[GGA-PBEsol] ScCuS2 (scandium copper sulfide) in P3m1, #156, (11-20) surface, slab thickness = 9.3 Å: average nearest-neighbor distance ⟨d_NN⟩ = 2.296 Å, film thickness (nucleus to nucleus) = 7.652 Å, minimum distance between any two atoms = 2.199 Å
[GGA-PBE] TiPdGe (titanium palladium germanide) in P-62m, #189, (10-10) surface, slab thickness = 9.6 Å: average nearest-neighbor distance ⟨d_NN⟩ = 2.568 Å, film thickness (nucleus to nucleus) = 8.283 Å, minimum distance between any two atoms = 2.452 Å
[GGA-PBEsol] TaWMo intermetallic in Fmm2, #42, (100) surface, slab thickness = 6.4 Å: average nearest-neighbor distance ⟨d_NN⟩ = 2.588 Å, film thickness (nucleus to nucleus) = 4.788 Å, minimum distance between any two atoms = 2.541 Å
[GGA-PBEsol] Bi3SbTe4Se2, sheet: average nearest-neighbor distance ⟨d_NN⟩ = 2.926 Å, thickness excluding van der Waals radii = 7.592 Å, unit cell dimension a = 4.244 Å, lattice parameter b = 7.344 Å, mean nearest-neighbour (NN) distance of tellurium for a coordination number of 3 = 3.102 Å, mean nearest-neighbour (NN) distance of selenium for a coordination number of 3 = 2.847 Å
[r²SCAN] KHgAs (potassium mercury arsenide) in P63/mmc, #194, (11-20) surface, slab thickness = 4.5 Å: average nearest-neighbor distance ⟨d_NN⟩ = 2.749 Å, film thickness (nucleus to nucleus) = 4.154 Å, minimum distance between any two atoms = 2.496 Å
[GGA-PBEsol] L10 NiFe in P4/mmm, #123, (110) surface, slab thickness = 5.2 Å: average nearest-neighbor distance ⟨d_NN⟩ = 2.440 Å, film thickness (nucleus to nucleus) = 3.460 Å, minimum distance between any two atoms = 2.428 Å
[GGA-PBEsol] theta-TaN, (11-20) surface, slab thickness = 8.8 Å: average nearest-neighbor distance ⟨d_NN⟩ = 2.145 Å, film thickness (nucleus to nucleus) = 7.141 Å, minimum distance between any two atoms = 2.049 Å
[r²SCAN] AlBNP in P3m1, #156, (11-20) surface, slab thickness = 7.9 Å: average nearest-neighbor distance ⟨d_NN⟩ = 1.708 Å, film thickness (nucleus to nucleus) = 6.826 Å, minimum distance between any two atoms = 1.409 Å
[GGA-PBE] HfNb2VC4 (hafnium niobium vanadium carbide) in R3m, #160, (11-20) surface, slab thickness = 4.7 Å: average nearest-neighbor distance ⟨d_NN⟩ = 2.121 Å, film thickness (nucleus to nucleus) = 3.206 Å, minimum distance between any two atoms = 1.998 Å
[GGA-PBEsol] NiBiP (nickel bismuth phosphide) in Pca21, #29, (100) surface, slab thickness = 9.0 Å: average nearest-neighbor distance ⟨d_NN⟩ = 2.363 Å, film thickness (nucleus to nucleus) = 7.315 Å, minimum distance between any two atoms = 2.204 Å
[GGA-PBEsol] hR6-CaSi2, (11-20) surface, slab thickness = 7.7 Å: average nearest-neighbor distance ⟨d_NN⟩ = 2.508 Å, film thickness (nucleus to nucleus) = 6.296 Å, minimum distance between any two atoms = 2.275 Å
[GGA-PBEsol] HfTiO4 in P21212, (010) surface, 7.6 Å film: average nearest-neighbor distance ⟨d_NN⟩ = 1.908 Å, film thickness (nucleus to nucleus) = 6.662 Å, minimum distance between any two atoms = 1.801 Å
[PBE+D3(BJ)] SnSSe in P21/m, #11, sheet, 2-layer stack: average nearest-neighbor distance ⟨d_NN⟩ = 2.627 Å, thickness excluding van der Waals radii = 9.329 Å, mean interlayer distance = 5.981 Å
[GGA-PBEsol] CuSbS2 in Pmn21, #31, (100) surface, slab thickness = 5.8 Å: average nearest-neighbor distance ⟨d_NN⟩ = 2.365 Å, film thickness (nucleus to nucleus) = 4.788 Å, minimum distance between any two atoms = 2.185 Å
[rev-vdW-DF2] Tl3As5O9 in P31m, #157, sheet, 1 monolayer: average nearest-neighbor distance ⟨d_NN⟩ = 1.924 Å, thickness excluding van der Waals radii = 3.137 Å, unit cell dimension a = 8.247 Å
[rev-vdW-DF2] SnPtSe4 in P2/c, sheet, 2 layers: average nearest-neighbor distance ⟨d_NN⟩ = 2.560 Å, thickness excluding van der Waals radii = 8.924 Å, mean interlayer distance = 5.875 Å
[r²SCAN] ordered ZnSe0.5S0.5 in P3m1, #156, (11-20) surface, slab thickness = 3.9 Å: average nearest-neighbor distance ⟨d_NN⟩ = 2.293 Å, film thickness (nucleus to nucleus) = 2.451 Å, minimum distance between any two atoms = 2.244 Å
[GGA-PBE] Ge2N2O in Cmc21, #36, (010) surface, slab thickness = 8.8 Å: average nearest-neighbor distance ⟨d_NN⟩ = 1.799 Å, film thickness (nucleus to nucleus) = 7.379 Å, minimum distance between any two atoms = 1.750 Å
[GGA-PBEsol] Na2Au intermetallic in I4/mcm, #140, (101) surface, slab thickness = 11.0 Å: average nearest-neighbor distance ⟨d_NN⟩ = 2.891 Å, film thickness (nucleus to nucleus) = 9.792 Å, minimum distance between any two atoms = 2.737 Å
[PBE+D3(BJ)] PtO2 in P63mc, sheet, 1 layer: average nearest-neighbor distance ⟨d_NN⟩ = 2.047 Å, thickness excluding van der Waals radii = 1.904 Å, unit cell dimension a = 3.139 Å
[LDA] LaYO3 in P21/m, (010) surface, 3.7 Å film: average nearest-neighbor distance ⟨d_NN⟩ = 2.162 Å, film thickness (nucleus to nucleus) = 2.351 Å, minimum distance between any two atoms = 2.089 Å
[GGA-PBE] Mn in Fm-3m, #225, (110) surface, slab thickness = 5.0 Å (remark: doubtful): average nearest-neighbor distance ⟨d_NN⟩ = 2.316 Å, film thickness (nucleus to nucleus) = 3.334 Å, minimum distance between any two atoms = 2.316 Å
[GGA-PBEsol] Mg3F2Br4 in I4/mmm, #139, (100) surface, slab thickness = 7.7 Å: average nearest-neighbor distance ⟨d_NN⟩ = 2.256 Å, film thickness (nucleus to nucleus) = 7.885 Å, minimum distance between any two atoms = 1.887 Å
[GGA-PBEsol] WIrO4 in P21/c, (001) surface, 10.4 Å film: average nearest-neighbor distance ⟨d_NN⟩ = 1.895 Å, film thickness (nucleus to nucleus) = 9.042 Å, minimum distance between any two atoms = 1.816 Å
[GGA-PBE] TaC (tantalum carbide) in P63/mmc, #194, (11-20) surface, slab thickness = 5.6 Å: average nearest-neighbor distance ⟨d_NN⟩ = 2.086 Å, film thickness (nucleus to nucleus) = 3.776 Å, minimum distance between any two atoms = 2.082 Å
[PBE+D3(BJ)] NbWS2Se2 in Cm, #8, sheet, 1 monolayer: average nearest-neighbor distance ⟨d_NN⟩ = 2.464 Å, thickness excluding van der Waals radii = 3.285 Å, unit cell dimension a = 3.305 Å, lattice parameter b = 5.733 Å
[r²SCAN] Ga6P3Sb2As in C2, #5, (100) surface, slab thickness = 18.4 Å: average nearest-neighbor distance ⟨d_NN⟩ = 2.419 Å, film thickness (nucleus to nucleus) = 16.97 Å, minimum distance between any two atoms = 2.326 Å
[GGA-PBEsol] ScInGa2O6 (scandium indium gallium oxide) in P-3m1, #164, (10-10) surface, slab thickness = 11.5 Å: average nearest-neighbor distance ⟨d_NN⟩ = 1.962 Å, film thickness (nucleus to nucleus) = 10.91 Å, minimum distance between any two atoms = 1.815 Å
[PBE+D3(BJ)] WS3 (tungsten sulfide) in P4/ncc, #130, sheet, 3-layer stack: average nearest-neighbor distance ⟨d_NN⟩ = 2.204 Å, thickness excluding van der Waals radii = 16.70 Å, mean interlayer distance = 5.598 Å
[GGA-PBE] ordered Cd0.2Hg0.8S in I-4m2, #119, (100) surface, slab thickness = 6.4 Å: average nearest-neighbor distance ⟨d_NN⟩ = 2.527 Å, film thickness (nucleus to nucleus) = 4.548 Å, minimum distance between any two atoms = 2.488 Å
[r²SCAN] CuZn2As2O8 in P-1, (001) surface, 6.3 Å film: average nearest-neighbor distance ⟨d_NN⟩ = 1.743 Å, film thickness (nucleus to nucleus) = 4.799 Å, minimum distance between any two atoms = 1.668 Å
[PBE+D3(BJ)] Janus PtSSe, sheet, 2-layer stack: average nearest-neighbor distance ⟨d_NN⟩ = 2.448 Å, thickness excluding van der Waals radii = 7.412 Å, mean interlayer distance = 4.859 Å